r2SCAN+rVV10 with HSE06 band edges gives NaLuS2(0001) on KLuS2(0001) a VBO (film − the substrate) of 0.00521 eV and a CBO (film − the substrate) of -0.0294 eV.